Computed values

crystal & system & theory & remark & result \\
\hline
the gas-phase reaction WEt5 → WHEt4 + C2H4 & - & transition-state theory on PBE0-D3(BJ) & not checked against measurements; the saddle lies below the separated products & log10(k∞/s⁻¹) at 200 °C 1.6; log10(k∞/s⁻¹) at 300 °C 3.6; log10(k∞/s⁻¹) at 400 °C 5.0 \\
O at an interstitial site in amorphous In-Ga oxide (In:Ga = 1:2 at. ratio) & at a site where it rests at charge 0 as a peroxide ion, with O bonded to Ga at 1.95 Å, In at 2.25 Å, and O bonded to Ga at 1.97 Å, In at 2.30 Å & DD-PBE0 & a learned potential made the glass; not checked against measurements, and a related check on crystals missed; one site in one model; includes a lasting rearrangement of the glass & (0/-2) thermodynamic transition level below the conduction band edge 1.64 eV; (0/-2) thermodynamic transition level above the valence band edge 2.15 eV \\